Computed values

Ba4BiAsSb2O12 (space group No. 139); MACE-MPA-0 (machine-learned potential) (remark: doubtful: the cell and its end members may not have kept one structure); energy of mixing from Ba2BiSbO6 and Ba2AsSbO6 in the P4/mmm structure: -23.44 meV/atom